DFT results

Au3PdLa2Ge4 (P4mm) was studied in HSE06, where its average DOS within approximately ±0.4 eV of the Fermi level equals 0.320 states/eV per atom. Within PBEsol, Vac(Si)[0] in CaSiF6 (Fm-3m) (supercell of 32 atoms) is found to have a total magnetic moment per cell of 4 Bohr magnetons and a highest spin moment of any atom of 0.653 Bohr magnetons. Within PET-OMat-S (machine-learned potential), Ge(i)[0] in NiCoGe4 (Fmmm) (24 atoms per supercell, pure elements as reference) is found to have a formation enthalpy of 2.66 eV. a (110)-oriented Cu2NiPd3 surface (P4/mmm) (film 8.3 angstroms in thickness) was studied in HSE06, where its average DOS within approximately ±0.2 eV of the Fermi level equals 0.217 states/eV per atom, its spin polarization near the Fermi level equals -20.63 % and its highest spin moment of any atom equals 1.555 Bohr magnetons. Within rev-vdW-DF2, a (110)-oriented HfSc2Mg surface (P4/mmm) (film 11.3 angstroms in thickness) is found to have an average DOS within approximately ±0.2 eV of the Fermi level of 1.484 states/eV per atom. Sb(Ge) (10-fold site) in Fe6ScGe4 (R-3m) (substituted fraction x = 1/16) was studied in PBEsol (remark: not the ground state), where its ΔE_sub equals 1.04 eV. Within r2SCAN, YRu2Ga2C (P4/mmm) is found to have an a of 4.075 Å and a unit-cell edge length c of 5.502 Å. A sheet of GaIn3Se4 (Cm) (layer number N = 1) was studied in LDA, where its effective mass of electrons equals 0.16 m_e. Zn(Al) (site 1 of 2) in α′-AlH3 (substituted fraction x = 1/18) was studied in r2SCAN, where its total magnetic moment per cell equals 1 Bohr magnetons and its highest spin moment of any atom equals 0.117 Bohr magnetons. Within r2SCAN, the (110) surface of Y5Te (P4/mmm) (10.7 Å film) is found to have a ⟨d_NN⟩ of 3.255 Å, a film thickness t from the outermost nuclear positions of 8.755 Å and a shortest interatomic distance of 3.173 Å. Within r2SCAN+D3(BJ), Ti(Te)[0] (site 4 of 5) in Ti4HfTe10 (P-3m1) (supercell of 45 atoms) is found to have an average DOS within approximately ±0.4 eV of the Fermi level of 0.587 states/eV per atom. A (110) film of CuTiZr (ca. 9 Å thick, outermost copper exchanged for silver) was studied in HISS, where its average DOS within approximately ±0.2 eV of the Fermi level equals 0.459 states/eV per atom, its spin polarization near the Fermi level equals 21.22 % and its highest spin moment of any atom equals 1.385 Bohr magnetons.